DFT results

When AlPaO4 (space group I41/amd) (temperature: 1200) is calculated with PET-MAD corrected by r2SCAN, the max(α$_a$, α$_b$, α$_c$) − min(α$_a$, α$_b$, α$_c$) for 300–1200 K (MD, DFT-corrected potential) is 3.0 ×10⁻⁶ K⁻¹ and the unsigned secant linear expansion coefficient α from 300 K to 1200 K is 5.5 ×10⁻⁶ K⁻¹.
When the lutetium copper tungsten oxide LuCuW$_2$O$_8$ (space group P-1) (temperature: 1200) is calculated with PET-MAD corrected by r2SCAN, the max(α$_a$, α$_b$, α$_c$) − min(α$_a$, α$_b$, α$_c$) for 300–1200 K (MD, DFT-corrected potential) is 14.4 ×10⁻⁶ K⁻¹ and the unsigned secant linear expansion coefficient α from 300 K to 1200 K is 6.2 ×10⁻⁶ K⁻¹.